formula, space group, system, expt., theory, effective mass of electrons [m0]
LaYAl2O6, "I-42m, tetragonal", under 1.5 GPa pressure, -, r²SCAN, 0.62
24R-carborundum, "R3m, rhombohedral", -0.5% (0001) biaxial strain, "unstrained SiC (α, P63mc): electron mass 0.6 m_e (averaged effective mass)", GFN1-xTB (tight binding), 0.58
Zn2InAl3O8, "R-3m, rhombohedral", under 12 GPa pressure, -, r²SCAN, 0.35
Pb6SeS2Te3, "P31m, trigonal", -, -, PBE, 0.95